DFT results

compound & space group & system & theory & result \\
\hline
Ta2WSiC4 & P3m1 & +1.6% biaxial strain in the (0001) plane & HSEsol & electronic density of states near the Fermi level (within about 0.2 eV) 0.388 states/eV per atom; E$_{strain}$ 6.659 meV/atom; average in-plane stress (tensile positive) 5.241 GPa \\
Ge2 Sn1 & P$\bar{3}$m1 & +1% biaxial strain in (0001), no Poisson relaxation & r2SCAN meta-GGA & electronic density of states near the Fermi level (within about 0.2 eV) 0.043 states/eV per atom; E$_{strain}$ 2.406 meV/atom; average in-plane stress (tensile positive) 1.398 GPa \\
LaIrP & I41md & - & HSE06 hybrid DFT & electronic density of states near the Fermi level (within about 0.2 eV) 0.425 states/eV per atom \\
Cu3 Ge2 Sc3 Si1 & P$\bar{6}$2m & - & optPBE-vdW & electronic density of states near the Fermi level (within about 0.2 eV) 0.175 states/eV per atom \\